- bixbyite In2O3 (Ia-3, No. 206), complex formed by an Al substitutional on In and an Al substitutional on In, charge +1, spin 1/2, on the In site with 6 O at a mean 2.18 Å and the In site with 6 O at a mean 2.19 Å, about C1 symmetry, nucleus: In with 6 O at 2.17 to 2.22 Å, 3.88 Å from the atom with the most spin: r²SCAN on HSE06 geometries (remark: the isotropic part lacks core polarization) ¹¹⁵In isotropic hyperfine constant -52.1 MHz, axial hyperfine parameter b for indium-115 (with A∥ = a + 2b) 2.10 MHz